Calculated properties

scheelite-type GeO4Zr, substitutional Ca on the Zr site (CaZr), 1 in 4 by DFT (PBEsol) => net spin moment of the cell 2 μB, largest spin moment on one atom 0.177 μB
AlAs6In5 [P3m1, #156], neutral Al-on-As antisite defect (AlAs) (site 4 of 6), 36-atom cell by DFT (r2SCAN) (remark: doubtful) => net spin moment of the cell 0.108 μB, largest spin moment on one atom 0.007 μB
O11Zr6 [Pmm2, #25], substitutional Nb on the Zr site (NbZr) (site 3 of 6), 16.7% Nb by GAM => net spin moment of the cell 1 μB, largest spin moment on one atom 0.839 μB
cubic O2Zn, substitutional P on the O site (PO), 1 in 32 by DFT (PBEsol) => net spin moment of the cell 1 μB, largest spin moment on one atom 0.100 μB
Ba3NaO6Sb [R-3c, #167], neutral Na-on-Ba antisite defect (NaBa), 44-atom cell by DFT (r2SCAN) => net spin moment of the cell 1 μB, largest spin moment on one atom 0.067 μB
MgPbSSe [P-6m2, #187], neutral Pb-on-Se antisite defect (PbSe), 32-atom cell by optB88-vdW (remark: doubtful) => net spin moment of the cell 0.002 μB, largest spin moment on one atom 0.001 μB
O3SnTi [Pm, #6], substitutional Bi on the Sn site (BiSn), 1 in 6 by DFT (r2SCAN) => net spin moment of the cell 1 μB, largest spin moment on one atom 0.219 μB
GeLi2O5V [P4/nmm, #129], substitutional Mg on the Li site (Mg(Li)), 25% Mg by DFT (PBEsol) => net spin moment of the cell 3 μB, largest spin moment on one atom 1.066 μB
BiTaO4 [P-1], Fe substituting for Ta (site 2 of 2), 12.5% Fe by AM05+U => net spin moment of the cell 3 μB, largest spin moment on one atom 2.745 μB
B2O6PtSr [R-3, #148], substitutional Ge on the B site (GeB), 12.5% Ge by DFT (r2SCAN) => net spin moment of the cell 1 μB, largest spin moment on one atom 0.630 μB
LuO4V [C2/c, #15], substitutional Ru on the Lu site (Ru(Lu)), 1 in 4 by vdW-DF-cx => net spin moment of the cell 1 μB, largest spin moment on one atom 0.781 μB
cubic Cu3N, substitutional Cr on the Cu site (CrCu), 8.33% Cr by r2SCAN+SOC => net spin moment of the cell 4.934 μB, largest orbital moment on one atom, in size 0.009 μB